First-principles data

Compound & Space group & Method & Result \\
\hline
Ag2HgSiSe4 & I-42m & HSE06 & highest Γ-point phonon frequency without LO–TO splitting (HSE06) 416 cm^-1 \\
K3Mn2F7 & I4/mmm & HSE06 & highest Γ-point phonon frequency without LO–TO splitting (HSE06) 419 cm^-1; HSE06 integrated intensity of the strongest infrared band 720 km/mol per formula unit; volume-normalized sum of all IR mode intensities calculated with HSE06 12.82 km/mol per Å³; HSE06 IR intensity ratio I_max/ΣI 29 %; ν (strongest IR line, HSE06) 399 cm^-1 \\